Simulation summary

Calculations on the reaction MoCp2* → Mo(Cp)* + (Cp)* on Mo/N-terminated β-Mo2N(001) with harmonic transition-state theory on r²SCAN+rVV10//rev-vdW-DF2 (remark: the same calculation in rev-vdW-DF2 missed its lab check on barriers) yield a lg(k_fwd/s⁻¹) at 200 °C of 8.2, a lg(k_fwd/s⁻¹) at 300 °C of 9.3, a lg(k_fwd/s⁻¹) at 400 °C of 10.1 and a lg(k_rev/s⁻¹) at 300 °C, site-normalised, unit coverages of 9.0. With harmonic transition-state theory on optB88-vdW//rev-vdW-DF2, we obtain for the reaction Ir(acac)(CO)2* → Ir(CH3C(O)CC(CH3)O)(CO)2* + H* on Ir(111) precovered with 5.6 CO per nm² (1.61 nm² cell, acac: acetylacetonate) (remark: the same calculation in rev-vdW-DF2 missed its lab check on clean surfaces' barriers) a lg(k_fwd/s⁻¹) at 200 °C of 0.0, a lg(k_fwd/s⁻¹) at 300 °C of 2.2, a lg(k_fwd/s⁻¹) at 400 °C of 3.7, a lg(k_rev/s⁻¹) at 300 °C, site-normalised, unit coverages of -1.8 and a log10 of the probability of reaction per impinging gas molecule at 300 °C, provided the layer does not block it of 0.0. With harmonic transition-state theory on rev-vdW-DF2, we obtain for the reaction Si(CH3)(N(C(CH3)(NCH3))(CH3))* → SiN(C(CH3)(NCH3))(CH3)* + CH3* on Cu(111) (remark: this method missed its lab check on barriers) a lg(k_fwd/s⁻¹) at 200 °C of -2.3, a lg(k_fwd/s⁻¹) at 300 °C of 0.3, a lg(k_fwd/s⁻¹) at 400 °C of 2.1 and a lg(k_rev/s⁻¹) at 300 °C, site-normalised, unit coverages of 7.9. Calculations on the reaction Ru(acac)(CO)* → Ru(CO)* + acac* on Ru(10-11) (acac: acetylacetonate) with harmonic transition-state theory on optB88-vdW//rev-vdW-DF2 (remark: the same calculation in rev-vdW-DF2 missed its lab check on barriers; the barrier may be too low, as DFT didn't follow the whole path) yield a lg(k_fwd/s⁻¹) at 200 °C of 4.9, a lg(k_fwd/s⁻¹) at 300 °C of 6.3, a lg(k_fwd/s⁻¹) at 400 °C of 7.4 and a lg(k_rev/s⁻¹) at 300 °C, site-normalised, unit coverages of 5.8. With harmonic transition-state theory on RPBE//rev-vdW-DF2, we obtain for splitting of chemisorbed SiH2F2 into adsorbed SiHF2 and a hydrogen adatom on Si-terminated MoSi2(112) with the tetragonal structure (remark: the barrier may be too low, as DFT didn't follow the whole path) a lg(k_fwd/s⁻¹) at 200 °C of 5.9, a lg(k_fwd/s⁻¹) at 300 °C of 6.8, a lg(k_fwd/s⁻¹) at 400 °C of 7.5, a lg(k_rev/s⁻¹) at 300 °C, site-normalised, unit coverages of -1.4 and a log₁₀ of the surface reaction probability per collision from the gas phase at 300 °C of -9.4. Calculations on CH3CH(CH3)OH* → CH3CH(CH2)OH* + H* on Rh(111) with harmonic transition-state theory on optB88-vdW//rev-vdW-DF2 (remark: the same calculation in rev-vdW-DF2 missed its lab check on barriers) yield a lg(k_fwd/s⁻¹) at 200 °C of 5.2, a lg(k_fwd/s⁻¹) at 300 °C of 6.5, a lg(k_fwd/s⁻¹) at 400 °C of 7.3, a lg(k_rev/s⁻¹) at 300 °C, site-normalised, unit coverages of 7.0 and a log₁₀ of the surface reaction probability per collision from the gas phase at 300 °C of -2.6. Calculations on the elementary step HN(CH3)2* + * → N(CH3)2* + H* on TaSi2(10-12) with Si termination with harmonic transition-state theory on r²SCAN+rVV10//rev-vdW-DF2 (remark: the same calculation in rev-vdW-DF2 missed its lab check on barriers) yield a lg(k_fwd/s⁻¹) at 200 °C of 4.3, a lg(k_fwd/s⁻¹) at 300 °C of 5.8, a lg(k_fwd/s⁻¹) at 400 °C of 6.9, a lg(k_rev/s⁻¹) at 300 °C, site-normalised, unit coverages of 1.1 and a log₁₀ of the surface reaction probability per collision from the gas phase at 300 °C of -0.5. Calculations on the reaction Mo(CH2CHCHCH)* → Mo* + CH2CHCHCH* on Mo(110) with harmonic transition-state theory on optB88-vdW//rev-vdW-DF2 (remark: the same calculation in rev-vdW-DF2 missed its lab check on barriers) yield a lg(k_fwd/s⁻¹) at 200 °C of 6.2, a lg(k_fwd/s⁻¹) at 300 °C of 7.3, a lg(k_fwd/s⁻¹) at 400 °C of 8.1 and a lg(k_rev/s⁻¹) at 300 °C, site-normalised, unit coverages of 6.7. Calculations on SiHI3(ads) → SiHI2(ads) + I(ads) on Si-terminated C54-phase TiSi2(111) with harmonic transition-state theory on RPBE//rev-vdW-DF2 (remark: the reactant is unbound in this method, so this means little) yield a lg(k_fwd/s⁻¹) at 200 °C of 9.5, a lg(k_fwd/s⁻¹) at 300 °C of 10.1 and a lg(k_fwd/s⁻¹) at 400 °C of 10.4. With harmonic transition-state theory on rev-vdW-DF2, we obtain for Al(CH3)2F* → Al(CH3)2* + F* on Al/Rh-terminated RhAl(110) (remark: this method missed its lab check on barriers) a lg(k_fwd/s⁻¹) at 200 °C of 5.3, a lg(k_fwd/s⁻¹) at 300 °C of 6.9, a lg(k_fwd/s⁻¹) at 400 °C of 8.1, a lg(k_rev/s⁻¹) at 300 °C, site-normalised, unit coverages of 12.7 and a log₁₀ of the surface reaction probability per collision from the gas phase at 300 °C of 0.0. Calculations on the elementary step AlH3F* + * → AlH3* + F* on RuAl(100) with Al termination with harmonic transition-state theory on rev-vdW-DF2 (remark: this method missed its lab check on barriers) yield a lg(k_fwd/s⁻¹) at 200 °C of 4.5, a lg(k_fwd/s⁻¹) at 300 °C of 6.1, a lg(k_fwd/s⁻¹) at 400 °C of 7.2 and a lg(k_rev/s⁻¹) at 300 °C, site-normalised, unit coverages of 9.6. With harmonic transition-state theory on optB88-vdW//rev-vdW-DF2, we obtain for the elementary step AlCl2I* + * → AlClI* + Cl* on Al3Ti(110) with Al termination (remark: the same calculation in rev-vdW-DF2 missed its lab check on barriers) a lg(k_fwd/s⁻¹) at 200 °C of 10.5, a lg(k_fwd/s⁻¹) at 300 °C of 10.9, a lg(k_fwd/s⁻¹) at 400 °C of 11.2, a lg(k_rev/s⁻¹) at 300 °C, site-normalised, unit coverages of 11.9 and a log₁₀ of the surface reaction probability per collision from the gas phase at 300 °C of 0.0. With harmonic transition-state theory on r²SCAN+rVV10//rev-vdW-DF2, we obtain for the elementary step SiHBr3* + * → SiBr3* + H* on Mo3Si(110) with Si termination (remark: the same calculation in rev-vdW-DF2 missed its lab check on barriers; the barrier may be too low, as DFT didn't follow the whole path; it probably has a faster way to split) a lg(k_fwd/s⁻¹) at 200 °C of 8.0, a lg(k_fwd/s⁻¹) at 300 °C of 8.8, a lg(k_fwd/s⁻¹) at 400 °C of 9.4, a lg(k_rev/s⁻¹) at 300 °C, site-normalised, unit coverages of -0.7 and a log₁₀ of the surface reaction probability per collision from the gas phase at 300 °C of -2.7. With harmonic transition-state theory on RPBE//rev-vdW-DF2, we obtain for the CH3C(CH2)CH3_ads → CH3C(CH2)CH2_ads + H_ads step on the Ru/Si-terminated surface of CsCl-type RuSi(110) (remark: the reactant is unbound in this method, so this means little) a lg(k_fwd/s⁻¹) at 200 °C of 3.0, a lg(k_fwd/s⁻¹) at 300 °C of 4.6 and a lg(k_fwd/s⁻¹) at 400 °C of 5.8. With harmonic transition-state theory on optB88-vdW//rev-vdW-DF2, we obtain for the fragmentation of BHOCH(CH2N(CH3)2)(CH3) adsorbed on Ni(111) into the surface species BH and 1-(dimethylamino)propan-2-olate (dmap: 1-dimethylamino-2-propoxide) (remark: the same calculation in rev-vdW-DF2 missed its lab check on barriers) a lg(k_fwd/s⁻¹) at 200 °C of -1.1, a lg(k_fwd/s⁻¹) at 300 °C of 1.4, a lg(k_fwd/s⁻¹) at 400 °C of 3.1 and a lg(k_rev/s⁻¹) at 300 °C, site-normalised, unit coverages of 6.2. Calculations on the reaction Ni(CH2CHCH2)(Cp)* → Ni(CH2CHCH2)* + (Cp)* on Al/Ni-terminated NiAl(110) with harmonic transition-state theory on r²SCAN+rVV10//rev-vdW-DF2 (remark: the same calculation in rev-vdW-DF2 missed its lab check on barriers; the saddle is mainly another motion than the bond's breaking) yield a lg(k_fwd/s⁻¹) at 200 °C of -0.4, a lg(k_fwd/s⁻¹) at 300 °C of 1.8, a lg(k_fwd/s⁻¹) at 400 °C of 3.3, a lg(k_rev/s⁻¹) at 300 °C, site-normalised, unit coverages of -6.6 and a log₁₀ of the surface reaction probability per collision from the gas phase at 300 °C of -9.4. Calculations on Al(C2H5)Cl* → Al(C2H5)* + Cl* on Al/Ir-terminated IrAl(110) with harmonic transition-state theory on RPBE//rev-vdW-DF2 yield a lg(k_fwd/s⁻¹) at 200 °C of 10.4, a lg(k_fwd/s⁻¹) at 300 °C of 10.8, a lg(k_fwd/s⁻¹) at 400 °C of 11.1 and a lg(k_rev/s⁻¹) at 300 °C, site-normalised, unit coverages of 11.4. With harmonic transition-state theory on r²SCAN+rVV10//rev-vdW-DF2, we obtain for SiI3CH2CHCH2* -> SiI2CH2CHCH2* + I* on δ-Ni2Si(100) with Ni termination, in the b < a < c setting (remark: the same calculation in rev-vdW-DF2 missed its lab check on barriers) a lg(k_fwd/s⁻¹) at 200 °C of 8.1, a lg(k_fwd/s⁻¹) at 300 °C of 8.9, a lg(k_fwd/s⁻¹) at 400 °C of 9.4, a lg(k_rev/s⁻¹) at 300 °C, site-normalised, unit coverages of -13.5 and a log₁₀ of the surface reaction probability per collision from the gas phase at 300 °C of 0.0. With harmonic transition-state theory on r²SCAN+rVV10//rev-vdW-DF2, we obtain for the dissociation of C2H5* into C2H4* and H* on the Al-terminated θ-CuAl2(001) surface precovered with 10.9 N atoms/nm² (1.46 nm² of surface per periodic cell) (remark: the same calculation in rev-vdW-DF2 missed its lab check on clean surfaces' barriers; the surface itself rearranges; may include a further rebuilding of the surface) a lg(k_fwd/s⁻¹) at 200 °C of -3.3, a lg(k_fwd/s⁻¹) at 300 °C of -0.6, a lg(k_fwd/s⁻¹) at 400 °C of 1.4 and a lg(k_rev/s⁻¹) at 300 °C, site-normalised, unit coverages of 9.8. With harmonic transition-state theory on r²SCAN+rVV10//rev-vdW-DF2, we obtain for the surface reaction H2O(ads) + Cl(ads) → HCl(ads) + OH(ads) on W(110) (remark: the same calculation in rev-vdW-DF2 missed its lab check on barriers) a common logarithm of the rate constant of the forward reaction in s⁻¹ per site, at 200 °C and unit coverages of -3.0, a common logarithm of the rate constant of the forward reaction in s⁻¹ per site, at 300 °C and unit coverages of -0.1, a common logarithm of the rate constant of the forward reaction in s⁻¹ per site, at 400 °C and unit coverages of 2.0 and a lg(k_rev/s⁻¹) at 300 °C, site-normalised, unit coverages of 8.4. Calculations on the elementary step Co(CH3N(CH2)CH2CH2N(CH3)CH3)(ads) → Co(ads) + CH3N(CH2)CH2CH2N(CH3)CH3(ads) on the mixed Co/Si-terminated CoSi(100) surface with harmonic transition-state theory on r²SCAN+rVV10//rev-vdW-DF2 (remark: the same calculation in rev-vdW-DF2 missed its lab check on barriers; the energy of spin polarization is rev-vdW-DF2's; may be too high, as its change with spin is borrowed; DFT didn't follow the whole path; the slab's lower magnetic state isn't used) yield a lg(k_fwd/s⁻¹) at 200 °C of -12.4, a lg(k_fwd/s⁻¹) at 300 °C of -8.0, a lg(k_fwd/s⁻¹) at 400 °C of -4.9 and a lg(k_rev/s⁻¹) at 300 °C, site-normalised, unit coverages of 1.0.